Simulation summary

We ran HSE06+D3(BJ) on C8H18N4O6 (space group P21/c) and found that its theoretical energy gap is 5.24 eV.
We ran r²SCAN+D3(BJ) on HfSSe (space group C2/m, No. 12) (P = 3 GPa) and found that its average electron effective mass is 0.51 mₑ.